First-principles data

PBE+D3 predicts that Ga$_{2}$PSb(11$\bar{2}$0) [P3m1, trigonal] (6.2 Å thick layer) has an ionisation energy of 5.01 eV.